Compound  Symmetry  Case  Method  Mean atomic volume [Å^3/atom]
FePdSe4 (iron palladium selenide)  P2_1/c  -  PBEsol  17.2
Na2CdSiSe4  I-42m  -  LAK  28.4
Ti-Co-Cu compound Ti4CoCu  P4/mmm  (110) biaxial strain, ε = -0.5%  r²SCAN  14.8
Sc-Pd-Zn compound Sc3Pd4Zn2  C2/m  -  HSE06  17.0